## gas-phase reaction RhCp(vtms)(CO) → RhCp(vtms) + CO, vtms: vinyltrimethylsilane
PBE0-D3(BJ) results
initial-state Rh-C bond length for the ligand that is lost: 1.821 Å
total Wiberg-Mayer bond order to the dissociating ligand: 1.09
relaxed force constant (1/compliance constant) of the scissile bond: 347 N/m
Bader charge of the leaving ligand in the reactant: -0.16 e
vertical electronic dissociation energy (unrelaxed fragments): 255 kJ mol⁻¹

## gas-phase reaction RhCp(CO)(SMe2) → RhCp(SMe2) + CO
PBE0-D3(BJ) results
initial-state Rh-C bond length for the ligand that is lost: 1.810 Å
total Wiberg-Mayer bond order to the dissociating ligand: 1.21
relaxed force constant (1/compliance constant) of the scissile bond: 377 N/m
Bader charge of the leaving ligand in the reactant: -0.25 e
vertical electronic dissociation energy (unrelaxed fragments): 270 kJ mol⁻¹